Simulation summary

formula; symmetry; system; theory; remark; result; observed
Ca2AlTaO6; R-3; -; DFT-r2SCAN; -; static relative permittivity 34.8; Ca(Al0.5Ta0.5)O3 (alloy, perovskite, P21/c): static permittivity = 20 (ceramic, microwave frequency)
monoclinic Cl4KNaTl2; No. 10; at the lattice parameters of KNaTl2Br4; DFT-PBEsol; without LO-TO splitting; highest Γ-point phonon frequency 141 cm⁻¹; -